DFT results

- vanadium diboride in #191, keeping the TiB2 lattice: GGA-PBE average nearest-neighbour interatomic distance 1.961 Å, V-site bond length averaged over the 12 nearest neighbours 2.380 Å
- PrBi2O4I in #123, uniaxial strain ε = +0.5% along [100]: SevenNet-l3i5 (machine-learned potential) E_strain 0.163 meV/atom, uniaxial stress (+ tensile, − compressive) 0.523 GPa
- MgZnNF in #156: GGA-PBE mean atomic volume 14 Å^3/atom
- cristobalite-type boron phosphate in #82, +2.25% biaxial strain parallel to (001), zero out-of-plane strain: GGA-PBEsol frequency of the lowest Γ-point optical mode (negative values denote imaginary frequencies) 208.6 cm^-1
- InGaAlP3 in #44, +3% biaxial strain parallel to (001): GW (G₀W₀@PBE) calculated minimum direct band gap 1.945 eV
- Li2MnV3O8 in R3m: LAK magnetic moment 0.6 Bohr magnetons per atom
- Cu6Zn in #166, +1.5% biaxial strain parallel to (0001): GGA-PBEsol mean atomic volume 12 Å^3/atom
- LaMnZn2 in #123: SCAN magnetic moment 0.9 Bohr magnetons per atom